{"formula": "La2WS6 (lanthanum tungsten sulfide)", "sg": "R-3, #148", "case": "at 4.5 GPa", "xc": "RPBE", "remark": "doubtful", "average DOS within approximately ±0.2 eV of the Fermi level [states/eV per atom]": 0.187}
{"formula": "CuAu-ordered Ga2PAs", "sg": "P-4m2", "case": "+2% biaxial strain in the (100) plane, other dimensions held", "xc": "DFT-PBE", "average nearest-neighbor distance ⟨dNN⟩ [Å]": 2.449, "shortest center-to-vertex distance in the As coordination polyhedron [Å]": 2.490, "maximum distance from As to its first-shell neighbors [Å]": 2.507}
{"formula": "InTe (indium telluride)", "sg": "P63/mmc, #194", "case": "at 2 GPa", "measured": "InTe (tetragonal, I4/mcm) at ambient pressure: density = 6.29 g/cm³", "xc": "PBE+D3(BJ)", "unit-cell parameter a [Å]": 4.224, "length of lattice vector c [Å]": 17.12, "ρ [g/cm^3]": 6.086, "average nearest-neighbor distance ⟨dNN⟩ [Å]": 2.789, "average distance from the Te site to its 3 nearest neighbors [Å]": 2.829}
{"formula": "Sr2CaZr2O7 (strontium calcium zirconium oxide)", "sg": "I4mm, #107", "xc": "SevenNet-0 (machine-learned potential)", "remark": "without LO-TO splitting", "top zone-centre optical mode [cm^-1]": 738}
{"formula": "Nb3WCo12", "sg": "P4/mmm", "xc": "revPBE", "average DOS within approximately ±0.4 eV of the Fermi level [states/eV per atom]": 0.989}
{"formula": "Al2TaNbO8 (aluminum tantalum niobium oxide)", "sg": "C2, #5", "xc": "DFT-r2SCAN", "hole eff. mass (directional harmonic avg.) [m₀]": 1.053}
{"formula": "RuPd2NiGe2 (ruthenium palladium nickel germanide)", "sg": "P-4m2, #115", "case": "-0.5% biaxial strain in the (001) plane", "xc": "DFT-r2SCAN", "average DOS within approximately ±0.2 eV of the Fermi level [states/eV per atom]": 0.706, "strain-induced change in total energy [meV per atom]": 0.440, "mean in-plane stress σ∥ (positive = tensile) [GPa]": -0.905}
{"formula": "Rh6ScC2Te2", "sg": "Pm, #6", "xc": "DFT-PBEsol", "E_form [eV/atom]": -0.14}